Formula, Space group, Theory, Result
orthorhombic Y3Os, Pnma, DFT (r2SCAN), mean Bader charge (Y) 1.09 e; mean Bader charge (Os) -3.28 e
triclinic C2H12Cl2N8O10Sr, P-1, r2SCAN+rVV10, mean Bader charge (Sr) 1.68 e; mean Bader charge (C) 2.01 e; mean Bader charge (O) -1.11 e; mean Bader charge (N) -0.82 e; mean Bader charge (H) 0.44 e; mean Bader charge (Cl) 3.33 e
VRh5Pt6, Immm, DFT (r2SCAN), mean Bader charge (V) 1.42 e; mean Bader charge (Rh) 0.10 e; mean Bader charge (Pt) -0.32 e
triclinic PdScF6, P-1, DFT (r2SCAN), mean Bader charge (Pd) 1.70 e; mean Bader charge (Sc) 2.27 e; mean Bader charge (F) -0.66 e
Ta5Al3, Cmmm, DFT (r2SCAN), mean Bader charge (Ta) -0.14 e; mean Bader charge (Al) 0.23 e
trigonal KPbRhCl6, P-31c, r2SCAN+rVV10, mean Bader charge (K) 0.87 e; mean Bader charge (Pb) 1.34 e; mean Bader charge (Rh) 1.05 e; mean Bader charge (Cl) -0.54 e
MnAlCr4S8, F-43m, DFT (r2SCAN), mean Bader charge (Mn) 1.20 e; mean Bader charge (Al) 2.31 e; mean Bader charge (Cr) 1.39 e; mean Bader charge (S) -1.14 e
tetragonal GdZnAsO, P4/nmm, DFT (r2SCAN), mean Bader charge (Gd) 2.05 e; mean Bader charge (Zn) 0.51 e; mean Bader charge (As) -1.20 e; mean Bader charge (O) -1.37 e
trigonal TlTaO3, P-31c, r2SCAN+rVV10, mean Bader charge (Tl) 0.79 e; mean Bader charge (Ta) 3.00 e; mean Bader charge (O) -1.26 e
orthorhombic Zr3BSe2, Fddd, DFT (r2SCAN), mean Bader charge (Zr) 1.61 e; mean Bader charge (B) -2.16 e; mean Bader charge (Se) -1.33 e
monoclinic NbOIBrCl, C2, r2SCAN+rVV10, mean Bader charge (Nb) 2.41 e; mean Bader charge (O) -1.08 e; mean Bader charge (I) -0.29 e; mean Bader charge (Br) -0.43 e; mean Bader charge (Cl) -0.61 e
KZn2Cl5, P21/m, r2SCAN+rVV10, mean Bader charge (K) 0.88 e; mean Bader charge (Zn) 1.18 e; mean Bader charge (Cl) -0.65 e
orthorhombic SrLa2Te4, Cmcm, r2SCAN+rVV10, mean Bader charge (Sr) 1.52 e; mean Bader charge (La) 1.75 e; mean Bader charge (Te) -1.25 e
Ca2NiSi, Amm2, DFT (r2SCAN), mean Bader charge (Ca) 1.33 e; mean Bader charge (Ni) -1.37 e; mean Bader charge (Si) -1.28 e
monoclinic TlIn2I3, P21/m, r2SCAN+rVV10, mean Bader charge (Tl) 0.56 e; mean Bader charge (In) 0.61 e; mean Bader charge (I) -0.59 e
monoclinic ordered Cs1.5K0.5ThSe3, C2/m, r2SCAN+rVV10, mean Bader charge (Cs) 0.78 e; mean Bader charge (K) 0.79 e; mean Bader charge (Th) 2.24 e; mean Bader charge (Se) -1.27 e